[HSE06 hybrid DFT] KBiZr2O6 in R3: calculated density = 6.089 g/cm3, average nearest-neighbour interatomic distance = 2.136 Å, unit-cell edge length a = 5.831 Å, unit-cell edge length c = 14.63 Å, average Zr-site bond length (first coordination sphere) = 2.073 Å
[r2SCAN meta-GGA] Mg3BeN2O in P4/mmm: calculated density = 2.924 g/cm3, average nearest-neighbour interatomic distance = 1.829 Å, unit-cell edge length a = 3.076 Å, unit-cell edge length c = 7.558 Å, average Mg-site bond length (first coordination sphere) = 2.171 Å
[r2SCAN meta-GGA] Pt4Cd3Al in I4/mmm, #139: calculated density = 14.52 g/cm3, average nearest-neighbour interatomic distance = 2.766 Å, unit-cell edge length a = 4.170 Å, average distance from the Pt site to its 13 nearest neighbors = 2.907 Å
[r2SCAN meta-GGA] Y3RhPd2Ga3 in P-62m, #189: calculated density = 7.525 g/cm3, average nearest-neighbour interatomic distance = 2.755 Å, unit-cell edge length a = 7.258 Å, unit-cell edge length c = 3.829 Å, average distance from the Y site to its 13 nearest neighbors = 3.187 Å
[HSE06 hybrid DFT] cubic potassium hexachlororhenate(IV), +3% uniaxial strain along [001] (remark: not the ground state): calculated density = 3.133 g/cm3, average nearest-neighbour interatomic distance = 2.612 Å, minimum distance from K to its nearest neighbors = 3.511 Å, largest K–ligand distance in the first coordination shell = 3.575 Å, mean transverse normal strain = -0.786 % [lab value: unstrained K2ReCl6 (Fm-3m): density 3.34 g/cm³ (298 K)]
[r2SCAN meta-GGA] Nb3Ta2Mo2 in R-3m, #166: calculated density = 11.47 g/cm3, average nearest-neighbour interatomic distance = 2.742 Å, unit-cell edge length a = 4.608 Å, unit-cell edge length c = 19.67 Å, average distance from the Ta site to its 14 nearest neighbors = 3.007 Å
[r2SCAN meta-GGA] Cs3K3Sb2 in R-3m, #166: calculated density = 2.720 g/cm3, average nearest-neighbour interatomic distance = 3.657 Å, unit-cell edge length a = 7.370 Å, unit-cell edge length c = 29.58 Å, average distance from the Sb site to its 4 nearest neighbors = 3.521 Å
[r2SCAN+D3(BJ)] CuSn3Zn2O6 in Cmm2, #35: calculated density = 5.259 g/cm3, average nearest-neighbour interatomic distance = 2.020 Å, unit-cell edge length a = 5.422 Å, lattice constant b = 16.23 Å, unit-cell edge length c = 4.639 Å, average distance from the Cu site to its 4 nearest neighbors = 1.940 Å